Computed values

elpasolite Cs2NaCeF6 was studied in r2SCAN+U, where its formation energy from the elements equals -3.56 eV atom⁻¹.
Within r2SCAN meta-GGA, YPtP (P63/mmc, No. 194) is found to have a formation energy from the elements of -1.51 eV atom⁻¹.